Simulation summary

| crystal | symmetry | case | method | remark | result | measured |
|---|---|---|---|---|---|---|
| ordered AlP<sub>0.5</sub>As<sub>0.5</sub> | No. 216 | - | GFN1-xTB (tight binding) | - | polycrystalline shear modulus in the Voigt-Reuss-Hill approximation 33.35 GPa; Young's modulus (Voigt–Reuss–Hill average) 86.15 GPa; Γ-point frequency of the computational cell's topmost phonon branch 388.4 1/cm; ΔE relative to the R3m configuration 0.215 meV per atom | - |
| RhCo intermetallic | No. 156 | - | PBE | not the ground state | V/N 12.7 Å^3/atom | - |
| InGaSb2 | P3m1 | at 1 GPa | PBE | - | unit-cell parameter a 4.494 Å; cell length c 7.424 Å; theoretical density 5.474 g/cm³; ⟨d<sub>NN</sub>⟩ 2.723 Å; minimum first-shell distance around In 2.802 Å; longest center-to-vertex distance in the In coordination polyhedron 2.849 Å | - |
| Y<sub>2</sub>ScInN<sub>4</sub> (yttrium scandium indium nitride) | No. 10 | -1.6% biaxial strain in the (001) plane | PBEsol | without LO-TO splitting | highest optical phonon frequency at Γ 590 1/cm | - |
| AgGaTe<sub>2</sub> (silver gallium telluride) | No. 122 | - | PBEsol | - | bulk modulus K 49 GPa | bulk modulus = 35.7 GPa (chalcopyrite) |
| rock-salt PbSe | - | +1% biaxial strain in the (001) plane | PBE+rVV10L | - | wavenumber of the lowest-lying optical phonon at the Brillouin zone centre (negative if imaginary) 30.81 1/cm | - |
| Pb<sub>2</sub>ZrTiO<sub>6</sub> (lead zirconium titanium oxide) | No. 99 | - | rSCAN | - | calculated bandgap energy 2.78 eV | - |
| Co<sub>2</sub>MoVP<sub>4</sub> (cobalt molybdenum vanadium phosphide) | No. 187 | -1.5% uniaxial strain along [0001] | MACE-MPA-0 (machine-learned potential) | - | V/N 12.5 Å^3/atom | - |
| Ru2Nb2CN3 | I4/mmm | at 10 GPa | revTPSS | - | density of states within about 0.2 eV of the Fermi energy 0.608 states/eV per atom | - |
| ordered Ta<sub>0.25</sub>Nb<sub>0.75</sub>P | No. 5 | - | PET-OMat-S (machine-learned potential) | - | V/N 16.1 Å^3/atom | - |
| MoS<sub>7</sub>TeW<sub>3</sub> | - | freestanding sheet, +1.2% biaxial strain in its plane | PBE | doubtful | electron affinity 3.82 eV | - |
| BiGeMg<sub>10</sub> | No. 5 | +1.6% biaxial strain in the (001) plane | LDA | doubtful | ΔE vs. the undeformed cell 2.595 meV per atom | - |
| MoS<sub>2</sub>Se<sub>2</sub>V | No. 187 | +1.6% biaxial strain in the (0001) plane | PBE+D3(BJ) | - | unit-cell parameter a 3.258 Å; cell length c 12.18 Å; theoretical density 5.471 g/cm³; ⟨d<sub>NN</sub>⟩ 2.449 Å; minimum first-shell distance around Se 2.473 Å; longest center-to-vertex distance in the Se coordination polyhedron 2.473 Å | - |
| GaS | - | sheet, +1.6% uniaxial strain along a shortest lattice vector, other dimensions held | HSE06@PBE | - | electron affinity 3.37 eV | - |
| Ba<sub>2</sub>TiSnO<sub>6</sub> (barium titanium tin oxide) | No. 123 | -0.75% uniaxial strain along [100] | PBEsol | doubtful | CBM effective mass 0.65 mₑ | - |
| B<sub>2</sub>GaN<sub>3</sub> | No. 44 | +0.8% biaxial strain in the (001) plane | PBEsol | - | static relative permittivity 9.4 | - |
| ZnTiWO<sub>6</sub> (zinc titanium tungsten oxide) | No. 8 | -1% uniaxial strain along [100] | PBE | - | calculated bandgap energy 2.67 eV | - |
| La2Ti2O7 | Cmc21 | - | HSEsol | - | calculated minimum direct band gap 4.505 eV | La2Ti2O7 (P21): optical gap = 4.0 eV |
| Rb<sub>2</sub>MnSe<sub>2</sub> (rubidium manganese selenide) | No. 72 | - | LDA | - | total magnetic moment per atom 1.00 Bohr magnetons per atom | - |
| ordered Cu<sub>3</sub>Sn<sub>0.5</sub>Ge<sub>0.5</sub> | No. 25 | +1% uniaxial strain along [001] | LDA | - | density of states within about 0.2 eV of the Fermi energy 0.276 states/eV per atom | - |
| Mn<sub>3</sub>O<sub>6</sub>Te | No. 148 | - | HSE06 | not the ground state | maximum local spin moment 4.588 μB | - |
| SnPbCl<sub>4</sub> (tin lead chloride) | No. 10 | - | rev-vdW-DF2 | - | CBM effective mass 0.53 mₑ | - |
| AlInPSb | No. 25 | +1.5% shear strain between [010] and [100] | PBE | - | ⟨d<sub>NN</sub>⟩ 2.547 Å; minimum first-shell distance around Sb 2.655 Å; longest center-to-vertex distance in the Sb coordination polyhedron 2.789 Å | - |
| Ga<sub>4</sub>GeO<sub>8</sub> | No. 12 | on the lattice of In4GeO8 | PBE | - | ⟨d<sub>NN</sub>⟩ 1.935 Å; average distance from the Ga site to the atoms in its nearest-neighbour shell 2.137 Å | - |